Calculated properties

the Bethe-Salpeter equation (on r2SCAN's bands) gives sulvanite copper niobium selenide a binding energy of the lowest singlet exciton by the Bethe-Salpeter equation of 0.367 eV and a height of the lowest singlet exciton above the lowest triplet of 137.6 meV.
the Bethe-Salpeter equation (on r2SCAN's bands) gives lithium molybdate (Li2MoO4) (#122) (gap: HSE06) a binding energy of the lowest singlet exciton by the Bethe-Salpeter equation of 2.599 eV, a height of the first bright exciton above the lowest singlet of 295 meV, a total oscillator strength of the first bright exciton of 0.57 per nm³, a best-polarised oscillator strength of the first bright exciton of 0.9 per nm³ and a height of the lowest singlet exciton above the lowest triplet of 493.2 meV.
the Bethe-Salpeter equation (on r2SCAN's bands) gives Rb2CuTaS4 (Fddd) a binding energy of the lowest singlet exciton by the Bethe-Salpeter equation of 1.218 eV, a height of the first bright exciton above the lowest singlet of 373 meV, a separation of the lowest singlet from the first that isn't dark of 0.000 meV, a total oscillator strength of the first bright exciton of 0.13 per nm³, a best-polarised oscillator strength of the first bright exciton of 0.4 per nm³ and a height of the lowest singlet exciton above the lowest triplet of 231.5 meV.
the Bethe-Salpeter equation (on r2SCAN's bands) gives Pb2YF7 (#15) a binding energy of the lowest singlet exciton by the Bethe-Salpeter equation of 0.715 eV, a height of the first bright exciton above the lowest singlet of 146 meV, a separation of the lowest singlet from the first that isn't dark of 146 meV and a height of the lowest singlet exciton above the lowest triplet of 454.6 meV.